Computed values

| formula | space group | theory | remark | ΔHf [eV per atom] |
|---|---|---|---|---|
| trigonal PbCdSSe | #156 | LDA | - | -0.45 |
| FePtPd | P3m1 | PET-OMat-S (machine-learned potential) | not the ground state | -0.13 |
| Ca3FeGaO6 | R-3c | PBE+U | - | -2.69 |
| monoclinic La2Sc2N3F3 | #6 | PBEsol | - | -2.53 |
| rhombohedral SnCdSSe | #160 | PBEsol | - | -0.47 |
| Cu2PI | P-6m2 | PBE+D3(BJ) | - | 0.27 |
| Cd2AsCl | R-3m | r2SCAN | doubtful: it includes the strain energy of another functional's geometry | -0.49 |
| monoclinic Pb10S9Se | #12 | r2SCAN | - | -0.68 |
| Li3PSeS3 | Aem2 | PBE | - | -0.89 |
| tetragonal Ba3HfTi2O9 | #123 | LAK | doubtful: it includes the strain energy of another functional's geometry | -3.54 |
| rhombohedral PbZnTe2 | #166 | MACE-MPA-0 (machine-learned potential) | - | -0.29 |
| orthorhombic Ag6AlSn | #25 | PBE | - | -0.03 |